Within r2SCAN meta-GGA, hexagonal SiC (4H, P6₃mc) with 1.3×10²¹ Cd atoms/cm³ occupying 2.78% of the Si positions (ordered array of neutral impurities on hexagonal (h) sites, 4 nearest-neighbor C, pure host's r2SCAN lattice, local symmetry 3m, spin-orbit coupling neglected) (remark: not checked against measurements; another form is close in energy, and other methods may prefer it; the valence band edge is ill-defined) is found to have a calculated mean energy of the third-lowest minority-spin impurity band in the gap (above the valence band edge) of 0.840 eV, a calculated bottom of the third-lowest minority-spin impurity band in the gap (above the valence band edge) of 0.60 eV, a calculated top of the third-lowest minority-spin impurity band in the gap (above the valence band edge) of 1.02 eV, a filling of the third-lowest minority-spin impurity band in the gap of 0.0 %, a share on Cd of the third-lowest minority-spin impurity band in the gap of 19 % and a share on Cd's neighbors of the third-lowest minority-spin impurity band in the gap of 41 %.